Simulation summary

binary-encounter-Bethe (BEB) theory on Hartree-Fock orbitals with an ωB97M-V threshold predicts that gaseous PtCp(OH) (name: (cyclopentadienyl)(hydroxo)platinum) (remark: not checked against measurements; Hartree-Fock's electronic state may differ from DFT's) has a total EI cross section (70 eV) of 17.9 Å², a total EI cross section (100 eV) of 17.7 Å², a total EI cross section (200 eV) of 14.5 Å², a total EI cross section (500 eV) of 8.68 Å² and a total EI cross section (1000 eV) of 5.32 Å².
PBE0-D3(BJ)//ωB97X-D3(BJ) predicts that the gas-phase adduct of GaF₃ with HI preceding protonolysis to GaF₂I and HF (singlet state) (remark: not checked against measurements) has an enthalpy change from the free reactants at 298 K of -46.8 kJ mol⁻¹.
r2SCAN with HSE06 band edges gives the point defect Auᵢ in sinoite (disilicon dinitride oxide) (remark: a lower state may be missing; the carriers may be the host's own; a further charge may be stable) a q_min (lowest stable charge state) of -1 e.
DD-PBE0 predicts that N on O's site in amorphous In-Ga-Zn oxide (In:Ga:Zn = 2:1:1) (at an O site originally bonded to In at 2.10 Å, In at 2.17 Å, In at 2.19 Å, In at 2.38 Å) (remark: a learned potential made the glass; not checked against measurements, and a related check on crystals missed; one site in one model) has an O-vacancy filling reaction energy vs. ½N₂ (q_empty = 0, q_filled = -1, EF at CBM, favorable below zero) of -0.39 eV and an O-vacancy filling reaction energy vs. ½N₂ (q_empty = +2, q_filled = -1, EF at CBM, favorable below zero) of -1.86 eV.